Simulation summary

Calculations on the (001) surface of Sc16MgAl47 (I4/mmm) with DFT-r2SCAN yield a surface energy per unit area of 1.46 J m-2.

With DD-r2SCANH with spin-orbit coupling, we obtain for Ca4Ta6O19 (I23) a calculated band gap of 5.42 eV.

With r2SCAN+rVV10, we obtain for the (110) surface of K2SnBi (Pbcm) a work function of 1.86 eV.

With DFT-HSE06, we obtain for La3IrO7 (Cmcm) a calculated Eg (direct) of 1.38 eV.

Calculations on TlSbTe2 (R-3m) with r2SCAN with spin-orbit coupling yield a signed inversion gap at the r2SCAN level (positive if normal, negative if inverted) of -0.06 eV.

Calculations on AsS (Pbcn) with the single-layer tool (HSE06, on r2SCAN+D4's structure) yield an isolated monolayer bandgap (HSE06) of 2.22 eV.

With DFT-r2SCAN, we obtain for the (100) surface of La6Co2Ag (Immm) (non-spin-polarized) a surface energy per unit area of 0.76 J m-2.

With DFT-r2SCAN, we obtain for Mg3Hf2Ni2 (Cmmm) a magnetization M of 0.00 Bohr magnetons per atom.

Calculations on Ca35PtN12Te18 (P1) with r2SCAN+rVV10 yield a bulk modulus K of 51 GPa.

In experiments on Sc (hcp, P63/mmc), the work function is 3.5 eV. Calculations on the (0001) surface of hcp Sc (P63/mmc) with DFT-r2SCAN yield a work function of 3.60 eV.

With DFT-r2SCAN, we obtain for the (0001) surface of Ni2ZnSi2 (P-3m1) a molecular H2O adsorption energy (DFT, r2SCAN) of -0.33 eV.

With DFT-r2SCAN, we obtain for Ni4GaGe (Pmc21) a ρ_calc of 9.12 g/cm³, a signed distance to the hull of all other phases (positive above) of -3 meV atom⁻¹, an E_coh of 4.53 eV per atom and a total density of states (TDOS) at EF of 0.36 per eV per atom.

Calculations on GaSnO2 (R-3m) with linear response in r2SCAN yield an EPC constant λ calculated with r2SCAN of 0.36.

With r2SCAN+U, we obtain for Sr4V4O11 (Pm) a maximum local magnetic moment of 1.34 Bohr magnetons, a magnetization of 0.30 T and a FM stabilisation energy against the most favourable competing order of 1 meV per magnetic atom.

With DFT-r2SCAN, we obtain for the (211) surface of MgAlCrS4 (Imma) (remark: may be polar) a surface energy per unit area of 0.80 J m-2.

With DFT-r2SCAN, we obtain for the (02-21) surface of KAu31S16 (R-3m) a surface energy per unit area of 0.47 J m-2.